Relaxed structures from a DFT study of N on O's site next to Ti on Hf's site in HfO2 (Pca21); on the O site with 3 Hf at a mean 2.10 Å

They can include metastable forms, forms that only their symmetry keeps from distorting, and reference structures, such as a clean host or a free molecule. Many lattices were held, and may come from another functional. Learned potentials proposed many of the starting structures, and made any amorphous part.

A supercell with the defect (47 Hf, 1 N, 95 O and 1 Ti atoms, net moment 1 μB), relaxed in HSE06:
144
Lattice="-5.2461 -10.0602 5.0588 -5.2461 5.0301 -10.1176 5.2461 -5.0301 -10.1176" pbc="T T T"
Hf -0.165 -1.179 -17.733
O -1.404 -4.833 -16.448
O -1.408 0.146 -16.435
N -0.663 -2.325 -15.848
Hf -2.43 -6.181 -15.178
Ti 0.22 -3.903 -15.145
Hf -2.468 -1.17 -15.14
O -1.153 -4.814 -13.959
O -3.816 -5.206 -13.914
O -3.846 -0.18 -13.9
O -1.205 0.176 -13.912
O -4.536 -7.886 -13.36
O -1.912 -7.181 -13.366
O -4.541 -2.856 -13.368
O 0.684 -2.886 -13.417
O -1.955 -2.131 -13.295
Hf -0.161 -6.186 -12.661
Hf 2.441 -3.858 -12.658
Hf -2.789 -8.875 -12.641
Hf -5.419 -6.203 -12.64
Hf -2.789 -3.846 -12.637
Hf -0.17 -1.2 -12.646
Hf -2.792 1.173 -12.636
O -4.048 -10.28 -11.374
O -1.42 -9.88 -11.38
O -4.032 -5.22 -11.382
O 1.216 -5.217 -11.379
O -1.404 -4.843 -11.402
O 3.833 -4.839 -11.387
O -4.03 -0.192 -11.37
O -1.404 0.189 -11.38
O 1.905 -2.849 -10.86
O -3.329 -7.901 -10.834
O -5.956 -7.214 -10.844
O -0.708 -7.201 -10.844
O -3.327 -2.868 -10.824
O -5.956 -2.174 -10.837
O -0.702 -2.173 -10.827
O -3.326 2.173 -10.847
Hf -2.461 -11.247 -10.105
Hf -5.074 -8.894 -10.11
Hf 0.167 -8.882 -10.111
Hf -2.445 -6.206 -10.12
Hf 2.796 -6.199 -10.117
Hf -5.071 -3.855 -10.106
Hf 0.177 -3.856 -10.108
Hf -2.447 -1.171 -10.109
Hf -5.068 1.174 -10.115
O -3.838 -10.253 -8.85
O -1.216 -9.878 -8.855
O -3.836 -5.223 -8.854
O -6.458 -4.847 -8.851
O -1.214 -4.848 -8.863
O 4.033 -4.838 -8.858
O -6.458 0.191 -8.858
O 1.414 -5.218 -8.849
O -3.836 -0.192 -8.826
O -1.216 0.188 -8.849
O -1.921 -12.228 -8.299
O -4.541 -7.892 -8.309
O 0.709 -7.889 -8.302
O -7.157 -7.207 -8.309
O -1.915 -7.204 -8.31
O 3.339 -7.202 -8.297
O -4.544 -2.858 -8.301
O 0.713 -2.862 -8.305
O -7.164 -2.163 -8.304
O -1.913 -2.176 -8.308
O -4.518 2.186 -8.347
Hf -0.173 -11.23 -7.582
Hf -2.8 -8.889 -7.583
Hf 2.458 -8.893 -7.587
Hf -5.419 -6.206 -7.579
Hf -0.174 -6.204 -7.582
Hf -2.802 -3.856 -7.587
Hf 2.454 -3.862 -7.573
Hf -8.041 -3.849 -7.577
Hf -5.421 -1.159 -7.57
Hf -0.179 -1.176 -7.582
Hf -2.818 1.181 -7.553
O -4.034 -10.25 -6.325
O 1.217 -10.238 -6.326
O -1.408 -9.87 -6.324
O -9.28 -5.211 -6.319
O -4.034 -5.215 -6.324
O 1.207 -5.215 -6.317
O -6.658 -4.846 -6.321
O -1.414 -4.844 -6.327
O -4.075 -0.152 -6.279
O -1.423 0.178 -6.322
O -0.707 -12.225 -5.774
O -3.329 -7.89 -5.779
O 1.947 -7.885 -5.775
O -5.953 -7.2 -5.768
O -0.697 -7.202 -5.775
O 1.923 -2.866 -5.771
O -8.574 -2.846 -5.778
O -3.335 -2.849 -5.786
O -5.956 -2.177 -5.781
O -0.706 -2.171 -5.775
O -3.357 2.135 -5.719
Hf 0.177 -13.905 -5.055
Hf -2.452 -11.234 -5.057
Hf -5.076 -8.893 -5.053
Hf -2.451 -6.205 -5.054
Hf -5.074 -3.856 -5.054
Hf 0.168 -3.852 -5.05
Hf 0.178 -8.887 -5.05
Hf -7.697 -6.206 -5.048
Hf -2.455 -1.173 -5.045
O -3.835 -10.248 -3.795
O -1.206 -9.875 -3.796
O -9.076 -5.204 -3.794
O -3.838 -5.219 -3.795
O -6.458 -4.841 -3.791
O -1.216 -4.845 -3.796
O -3.824 -0.2 -3.784
O -1.21 0.187 -3.795
O -1.918 -12.235 -3.25
O -4.537 -2.857 -3.253
O -4.543 -7.891 -3.244
O -7.174 -7.198 -3.229
O -1.917 -7.203 -3.248
O 0.707 -2.856 -3.244
O -1.914 -2.173 -3.246
Hf -2.8 -8.887 -2.522
Hf -5.426 -6.206 -2.52
Hf -0.178 -6.205 -2.52
Hf -2.801 -3.857 -2.523
Hf -0.172 -1.171 -2.521
O -4.036 -10.249 -1.263
O -1.412 -9.877 -1.264
O -4.041 -5.215 -1.264
O -1.411 -4.844 -1.268
O -3.334 -7.888 -0.718
O -5.97 -7.215 -0.72
O -3.327 -2.86 -0.715
O -0.706 -2.169 -0.715
Hf -2.449 -11.235 0.009
Hf -5.074 -8.889 0.008
Hf -2.45 -6.203 0.006
O -3.834 -10.246 1.268
O -3.837 -5.219 1.263
O -4.542 -7.888 1.811
